Computed values

crystal, system, method, remark, E_2OH − E_molecule [eV]
"one added water molecule, intact or split into two hydroxyls, in amorphous Ga-Zn oxide (Ga:Zn = 1:1)", void-adjacent site average, HISS, "a learned potential made the glass; not checked against measurements, and a related check on crystals missed", -0.41
a-Ga2O3 + 1 H2O (incorporated molecularly or as 2 OH), void-adjacent site average, HISS, "a learned potential made the glass; not checked against measurements, and a related check on crystals missed", -0.53
"one added water molecule, intact or split into two hydroxyls, in amorphous Ga-Zn oxide (Ga:Zn = 1:2)", "at a site beside a void where it rests at charge 0 as two hydroxyls, with O bonded to Zn at 1.98 Å, Zn at 2.00 Å, Zn at 2.11 Å, and O bonded to Zn at 1.89 Å, Zn at 1.94 Å, Zn at 2.22 Å", DD-PBE0, "a learned potential made the glass; not checked against measurements, and a related check on crystals missed; one site in one model", -0.76